Calculated properties

Compound  Space group  System  Functional  Elastic Debye temperature θ_D [K]  measured
ordered Ga0.625Al0.375Sb0.75As0.25  Cm  -  PET-OMat-S (machine-learned potential)  271.7  -
SrMnTeO6  P312  -  PBEsol  442.7  -
YS2 (yttrium disulfide)  C2/m  lattice parameters set to LuS2 values  r2SCAN  359.7  -
ST12 germanium  -  -  PBEsol  339.9  Ge (diamond structure, Fd-3m): Debye temperature = 370 K (approximate value)
BaNaSeF  P4/nmm  -  PBEsol  249.5  -
NbIrSi  Pnma  -  PBEsol  452.4  -
Zr2FeSi2  C2/m  -  HSE06  564.1  -
V2CrCu  P4/mmm  -  PBEsol  442.8  -